Calculated properties

La3Co2Sn7 (Cmmm) was studied in r2SCAN, where its La 5d PDOS per atom integrated over occupied states equals 2.3, its La 5d-band center vs. EF (occupied states) equals -2.35 eV, its La 4f PDOS per atom integrated over occupied states equals 0.2, its La 4f-band center vs. EF (occupied states) equals -1.36 eV, its Co 3d PDOS per atom integrated over occupied states equals 8.0 and its Co 3d-band center vs. EF (occupied states) equals -1.59 eV.